LDA predicts that CoFeMn2 (Pmmm, no. 47) (+1.5% biaxial strain in the (001) plane) has a net spin moment of 1.58 μB per atom.

LDA gives a 2D slab of BiSbSe3 (+2% uniaxial strain along a shortest lattice vector) (remark: doubtful) a valence band maximum below the vacuum level of 5.97 eV.

r2SCAN+D3(BJ) gives SnMoS4 (P-6m2) a computed bandgap energy of 0.23 eV.

SevenNet-l3i5+D3(BJ) (machine-learned potential) predicts that ordered MoSSe0.25Te0.75 (Cm, no. 8) has a volume per atom of 20.0 Å3/atom.